Calculated properties

r2SCAN meta-GGA gives N interstitial migration in Re (rhenium) (P6_3/mmc) (at the highest-energy saddle point for 3D diffusion, N coordinated by 4 Re) a shortest nitrogen-rhenium distance of 1.86 Å, a N offset from the nearest ideal Re position of 1.43 Å and a N hop length of 1.65 Å.